First-principles data

## InZr$_{4}$C$_{2}$Se (P$\bar{6}$m2)
r2SCAN meta-GGA results
maximum ρλ over the transport axes: 73.0 ×10⁻¹⁶ Ω m²

## Fe$_{2}$ZnBa$_{3}$O$_{9}$ (P$\bar{3}$m1)
r2SCAN+U results
site-projected magnetic moment of Zn: -0.06 Bohr magnetons
site-projected magnetic moment of Fe: 3.15 Bohr magnetons